Simulation summary

| Compound | Space group | Method | Result |
|---|---|---|---|
| CeMgPN | #166 | r²SCAN | electric field gradient (EFG) V_zz at cerium nuclei -0.89 ×10²¹ V/m²; asymmetry parameter of the electric field gradient at Ce 0.00; electric field gradient (EFG) V_zz at magnesium nuclei 1.05 ×10²¹ V/m²; asymmetry parameter of the electric field gradient at Mg 0.00; magnitude of C_Q(Mg) 5.07 MHz; highest pure quadrupole resonance frequency of magnesium 1.52 MHz |
| LaSnSe | I4/mmm | r2SCAN+rVV10 | electric field gradient (EFG) V_zz at lanthanum nuclei 2.05 ×10²¹ V/m²; asymmetry parameter of the electric field gradient at La 0.00; magnitude of C_Q(La) 10.2 MHz; highest pure quadrupole resonance frequency of lanthanum 2.19 MHz; electric field gradient (EFG) V_zz at tin nuclei -21.8 ×10²¹ V/m²; asymmetry parameter of the electric field gradient at Sn 0.36 |
| LaAuGa₃ | #63 | r²SCAN | electric field gradient (EFG) V_zz at lanthanum nuclei 6.76 ×10²¹ V/m²; asymmetry parameter of the electric field gradient at La 0.06; magnitude of C_Q(La) 33.7 MHz; highest pure quadrupole resonance frequency of lanthanum 7.21 MHz |
| Fe₂Co₅AlB₂ | #127 | r²SCAN | electric field gradient (EFG) V_zz at iron nuclei 1.59 ×10²¹ V/m²; asymmetry parameter of the electric field gradient at Fe 0.05; electric field gradient (EFG) V_zz at aluminum nuclei -0.19 ×10²¹ V/m²; asymmetry parameter of the electric field gradient at Al 0.00; magnitude of C_Q(Al) 0.687 MHz; highest pure quadrupole resonance frequency of aluminum 0.206 MHz |
| Y₄SbAsS₂ | #10 | r²SCAN | electric field gradient (EFG) V_zz at antimony nuclei 2.11 ×10²¹ V/m²; asymmetry parameter of the electric field gradient at Sb 0.28; magnitude of C_Q(Sb) 27.7 MHz; highest pure quadrupole resonance frequency of antimony 8.18 MHz; electric field gradient (EFG) V_zz at arsenic nuclei 2.01 ×10²¹ V/m²; asymmetry parameter of the electric field gradient at As 0.04 |
| CsTl₂Br₄ | #63 | r2SCAN+rVV10 | electric field gradient (EFG) V_zz at cesium nuclei 2.26 ×10²¹ V/m²; asymmetry parameter of the electric field gradient at Cs 0.15; magnitude of C_Q(Cs) 0.187 MHz; highest pure quadrupole resonance frequency of cesium 0.040 MHz; electric field gradient (EFG) V_zz at thallium nuclei -10.0 ×10²¹ V/m²; asymmetry parameter of the electric field gradient at Tl 0.68 |
| Sc4Cu2AgGa | R-3m | r²SCAN | electric field gradient (EFG) V_zz at gallium nuclei -0.54 ×10²¹ V/m²; asymmetry parameter of the electric field gradient at Ga 0.00; magnitude of C_Q(Ga) 2.22 MHz; highest pure quadrupole resonance frequency of gallium 1.11 MHz |
| RuI₂Br | #38 | r2SCAN+rVV10 | electric field gradient (EFG) V_zz at ruthenium nuclei 14.6 ×10²¹ V/m²; asymmetry parameter of the electric field gradient at Ru 0.09; magnitude of C_Q(Ru) 163 MHz; highest pure quadrupole resonance frequency of ruthenium 48.7 MHz; electric field gradient (EFG) V_zz at bromine nuclei -43.7 ×10²¹ V/m²; asymmetry parameter of the electric field gradient at Br 0.13 |